Computed values

vdW-DF-cx run on Ir-Sn compound IrSn₂ [Fm3̄m] finished: energy of formation = -0.30 eV/atom
WC run on lithium thioindate (LiInS₂) [P3m1] (remark: doubtful: it includes the strain energy of another functional's geometry) finished: energy of formation = -0.91 eV/atom
GGA-PBEsol run on Zr-Cu-Pd-Al compound ZrCuPdAl [F4̄3m] finished: energy of formation = -0.61 eV/atom
MACE-MPA-0 (machine-learned potential) run on Ti2ZnN [P63/mmc] finished: energy of formation = -1.06 eV/atom
WC run on S1 Se1 Sn3 Te3 Zn2 [Cm] (remark: doubtful: it includes the strain energy of another functional's geometry) finished: energy of formation = -0.28 eV/atom
HSE run on O4 S3 Sc4 [Amm2] finished: energy of formation = -2.91 eV/atom
GGA-PBEsol run on AlCo₆P₄ (aluminum cobalt phosphide) [P6̄m2] finished: energy of formation = -0.67 eV/atom
GGA-PBEsol run on MgAlGaO₄ (magnesium aluminum gallium oxide) [Cmc2₁] finished: energy of formation = -2.53 eV/atom
HSE run on In2GaAlSb2As2 [P1] finished: energy of formation = -0.33 eV/atom
HSE run on Sr2MnPbTe4 [P2/m] finished: energy of formation = -1.20 eV/atom
r²SCAN run on ScAg5 [P-62m] finished: energy of formation = -0.11 eV/atom
DFT-LDA run on double perovskite Ba₂LuBiO₆ (remark: doubtful: it includes the strain energy of another functional's geometry) finished: energy of formation = -2.82 eV/atom